First-principles data

low-density a-InGaZnO4 model with ρ = 5.53 g·cm⁻³, O atom (bonded to 3 In and 1 Ga; 3.32 Å from the defect) at an O vacancy (charge +2; the missing O was bonded to 2 In and 1 Zn; nearest metals In at 2.2 Å, In at 2.4 Å, Zn at 2.6 Å, Zn at 3.7 Å and Zn at 3.7 Å) | DFT (r2SCAN) (remark: not checked against measurements; a learned potential made the glass; without the cell's charged background, about 0.2 eV higher per unit of positive charge; with the core hole its sign may differ) | ΔEB(O 1s, initial state) with respect to the pristine-film O average 0.38 eV | defect-induced initial-state shift in the O 1s binding energy of the same atom 0.15 eV